* tetragonal ordered Hf0.5Ti0.5FeIrGa [P-4m2], Sn atom occupying a Ga lattice site (SnGa) (site 1 of 2), 1 in every 8 substituted: SCAN+rVV10 (remark: doubtful: the moment doesn't fit the electron count, so bands are partly filled on this k-mesh) total spin magnetic moment of the cell 0.803 μB, maximum local spin moment 1.117 μB
* Sr3CoPtO6 [R-3c]: WC maximum local spin moment 2.518 μB
* trigonal InAl4BAs6 [P3m1], Ti atom occupying an In lattice site (TiIn), 1 in every 4 substituted: r2SCAN meta-GGA (remark: doubtful: the moment doesn't fit the electron count, so bands are partly filled on this k-mesh) total spin magnetic moment of the cell 0.778 μB, maximum local spin moment 0.636 μB
* fluorite-type PtIn2, Si atom occupying a Pt lattice site (SiPt), doped with 25% silicon: HSE06 hybrid DFT D(E) averaged from about 0.4 eV below to about 0.4 eV above EF 0.255 states/eV per atom
* orthorhombic RuRh5Al6 [Immm], (001) surface plane, slab thickness = 12.6 Å: DFT (PBEsol) work function Φ 4.85 eV
* trigonal ordered ZnS0.125Se0.875 [P3m1], neutral Se vacancy (VSe) (site 1 of 7), 48-atom cell, chemical potentials of the pure elements: r2SCAN meta-GGA defect formation enthalpy ΔHf 4.03 eV
* trigonal MgCd2Se2Te [P3m1], (11-20) surface plane, slab thickness = 4.4 Å: PET-OMAD-S (machine-learned potential) E_surf 0.28 J/m^2
* trigonal HfCo2P2 [P-3m1], neutral Hf vacancy (VHf), 30-atom cell, chemical potentials of the pure elements: DFT (PBEsol) defect formation enthalpy ΔHf 3.59 eV
* orthorhombic ordered In0.25Ga0.5Al0.25As [Amm2], Zn atom occupying an Al lattice site (ZnAl), 1 in every 4 substituted: DFT (PBEsol) substitution energy E_sub 0.89 eV
* MoNi2Si3 [Pmc21]: r2SCAN meta-GGA a 3.415 angstrom, unit cell dimension b 8.659 angstrom, lattice parameter c 5.187 angstrom, crystal density 6.443 g/cm^3, average nearest-neighbor distance ⟨dNN⟩ 2.302 angstrom, average distance d_avg from Mo to the 10 nearest atoms 2.615 angstrom
* tetragonal U2Co2Sn [P4/mbm], (100) surface plane, slab thickness = 10.8 Å: PBEsol+SOC E_surf 1.85 J/m^2
* tetragonal CaCo2SiP [I4mm], neutral Co-on-Si antisite (CoSi), 25-atom cell, chemical potentials of the pure elements: SevenNet-l3i5 (machine-learned potential) defect formation enthalpy ΔHf 1.75 eV
* tetragonal V7Ru [I4/mmm]: PET-OMat-S (machine-learned potential) lowest zone-centre optic mode frequency (negative when imaginary) 155.0 cm-1
* Nb3WMo2 [Cmmm], (100) surface, 6.8 Å film: HSEsol (remark: doubtful: it includes the strain energy of another functional's geometry) E_surf 3.27 J/m^2
* monoclinic Ag3Pd2Sn [C2]: AM05 D(E) averaged from about 0.4 eV below to about 0.4 eV above EF 0.369 states/eV per atom
* tetragonal Ru2InSn [P4/mmm], neutral Ru-on-In antisite (RuIn), 32-atom cell, chemical potentials of the pure elements: HSE06 hybrid DFT (remark: doubtful: it includes the strain energy of another functional's geometry) defect formation enthalpy ΔHf 2.19 eV